Compound  System  Functional  4th shortest Fe–O interatomic distance [angstrom]  Fe–O stretching force constant for the 4th nearest O atom [eV/Å²]  5th shortest Fe–O interatomic distance [angstrom]  Fe–O stretching force constant for the 5th nearest O atom [eV/Å²]  6th shortest Fe–O interatomic distance [angstrom]  Fe–O stretching force constant for the 6th nearest O atom [eV/Å²]
monoclinic ZrO$_{2}$  Fe dopant on a Zr site, charge state -1, 5 unpaired electrons  HSE06  2.15  -0.9  2.18  -0.9  2.31  -2.7